Crystal	System	Method	Remark	Result
reaction TiCpCl3* → TiCl3* + (Cp)* on Si-terminated C54-TiSi2(111) precovered with 3.3 (Cp) per nm²	1.82 nm² of surface per periodic cell	RPBE//rev-vdW-DF2	only an estimate, as no saddle converged	TS energy vs. gas-phase reactant 3.64 eV
the reaction (CH3)2NNH2* → CH3N(CH2)NH2* + H* on Ir(111) precovered with 1.9 (MeCp) per nm²	1.61 nm² cell	rev-vdW-DF2	this method missed its lab check on clean surfaces' barriers; any barrier to entering the layer is left out	TS energy vs. gas-phase reactant -0.53 eV
reaction Ru(acac)2(CO)2* → Ru(acac)2(CO)* + CO* on Ru(0001) precovered with 5.0 CH3 per nm²	1.59 nm² cell, acac: acetylacetonate	optB88-vdW//rev-vdW-DF2	the same calculation in rev-vdW-DF2 missed its lab check on clean surfaces' barriers; any barrier to entering the layer is left out	TS energy vs. gas-phase reactant -1.69 eV
bond scission in SiBrCl3* yielding SiBrCl2* + Cl* on Si-terminated HfSi(210) (axes chosen so that b < c < a)	-	RPBE//rev-vdW-DF2	-	TS energy vs. gas-phase reactant 0.65 eV
reaction TiI4* → TiI3* + I* on Al-terminated γ-TiAl(110) precovered with 3.7 CH3CH(CH2)CH3 per nm²	1.37 nm² of surface per periodic cell	r2SCAN+rVV10//rev-vdW-DF2	the same calculation in rev-vdW-DF2 missed its lab check on clean surfaces' barriers; the surface itself rearranges; the energy of spin polarization is rev-vdW-DF2's; the layer rearranges into a higher form than its reference, and a lower one may exist; may include a further rebuilding of the surface; the slab's lower magnetic state isn't used; DFT didn't follow the whole path	TS energy vs. gas-phase reactant 0.40 eV
elementary step N2O* → NO* + N* on CH2CHCHCH2-covered Mo(110) with 1.8 preadsorbed CH2CHCHCH2 per nm²	1.12 nm² of surface per periodic cell	optB88-vdW//rev-vdW-DF2	the same calculation in rev-vdW-DF2 missed its lab check on clean surfaces' barriers; the layer has a lower arrangement that the search missed; the layer rearranges into a higher form than its reference, and a lower one may exist	TS energy vs. gas-phase reactant -2.54 eV
reaction Al(CH3)2Cl* → Al(CH3)2* + Cl* on Al-terminated θ-CuAl2(001) precovered with 2.2 hfac per nm²	1.83 nm² cell, hfac: hexafluoroacetylacetonate	optB88-vdW//rev-vdW-DF2	the same calculation in rev-vdW-DF2 missed its lab check on clean surfaces' barriers; the layer has a lower arrangement that the search missed; the surface itself rearranges; counts from the reactant's rearranged layer; the top may be too high, as its layer is in a higher form than the reactant's; the search may have missed a lower arrangement of the layer; any barrier to entering the layer is left out	TS energy vs. gas-phase reactant -0.57 eV
splitting of surface-bound SiI4 into surface-bound SiI3 and one iodine adatom on the nickel/silicon-terminated (010) face of NiSi (b the shortest axis, c the longest)	-	r2SCAN+rVV10//rev-vdW-DF2	the same calculation in rev-vdW-DF2 missed its lab check; it probably has a faster way to split; an earlier saddle may be higher; a reactant or product has no intact minimum	TS energy vs. gas-phase reactant -2.88 eV
step Rh(acac)3* → Rh(CH3C(O)CHC(CH2)O)(acac)2* + H* on the (211) face of rhodium precovered by 0.6 CH3 adsorbates per nm²	1.78 nm² cell, acac: acetylacetonate	r2SCAN+rVV10//rev-vdW-DF2	the same calculation in rev-vdW-DF2 missed its lab check on clean surfaces' barriers; any barrier to entering the layer is left out; the slab's lower magnetic state isn't used	TS energy vs. gas-phase reactant -3.24 eV
decomposition of surface-bound MoOCl4 to surface-bound MoOCl3 and Cl on Si-terminated Mo3Si(110) bearing an Cl precoverage of 7.4 per nm²	1.35 nm² of surface per periodic cell	rev-vdW-DF2	this method missed its lab check on clean surfaces' barriers; the layer rearranges into a higher form than its reference, and a lower one may exist; any barrier to entering the layer is left out; only an estimate, as no saddle converged	TS energy vs. gas-phase reactant 0.07 eV
reaction SiH3CH3* → CH3* + SiH3* on Ru/Si-terminated CsCl-type RuSi(110) precovered with 13.4 O per nm²	0.97 nm² of surface per periodic cell	RPBE//rev-vdW-DF2	the layer has a lower arrangement that the search missed; the surface itself rearranges; counts from the reactant's rearranged layer; the top may be too high, as its layer is in a higher form than the reactant's; may include a further rebuilding of the surface	TS energy vs. gas-phase reactant 4.83 eV
the reaction Al(C2H5)3* → Al(C2H5)2* + C2H5* on Al/Sc-terminated Al3Sc(111) precovered with 3.4 N(CH3)2 per nm²	1.16 nm² cell	r2SCAN+rVV10//rev-vdW-DF2	the same calculation in rev-vdW-DF2 missed its lab check on clean surfaces' barriers; the layer rearranges into a higher form than its reference, and a lower one may exist; any barrier to entering the layer is left out	TS energy vs. gas-phase reactant 0.07 eV
SiH3N(CH3)2* dissociation to SiH2N(CH3)2* + H* on the CoSi2(110) surface exposing both Co and Si	-	r2SCAN+rVV10//rev-vdW-DF2	the same calculation in rev-vdW-DF2 missed its lab check; it probably has a faster way to split; DFT didn't follow the whole path	TS energy vs. gas-phase reactant -0.90 eV
surface step Co(CO)4(ads) → Co(CO)3(ads) + CO(ads) on Co/Si-terminated CoSi(100) with a preadsorbed N(CH3)2 coverage of 2.6 nm⁻²	1.17 nm² of surface per periodic cell	optB88-vdW//rev-vdW-DF2	the same calculation in rev-vdW-DF2 missed its lab check on clean surfaces' barriers; the barrier may be too high, as the path starts above the reactants' lowest state; the saddle is mainly another motion than the bond's breaking	TS energy vs. gas-phase reactant -2.29 eV
WO2* dissociation to WO* + O* over Si-precovered, Si-terminated tetragonal WSi2(112) (16.9 adatoms/nm²)	1.24 nm² of surface per periodic cell	optB88-vdW//rev-vdW-DF2	the same calculation in rev-vdW-DF2 missed its lab check on clean surfaces' barriers; the layer has a lower arrangement that the search missed; the surface itself rearranges	TS energy vs. gas-phase reactant -4.77 eV; ETS(covered) − ETS(clean), both relative to the gas phase -0.35 eV
reaction CO* → C* + O* on Si-terminated NiSi2(111) precovered with 7.8 CO per nm²	1.15 nm² of surface per periodic cell	rev-vdW-DF2	this method missed its lab check on clean surfaces' barriers; the layer has a lower arrangement that the search missed; the surface itself rearranges; the layer is metastable	TS energy vs. gas-phase reactant 0.93 eV; ETS(covered) − ETS(clean), both relative to the gas phase -0.33 eV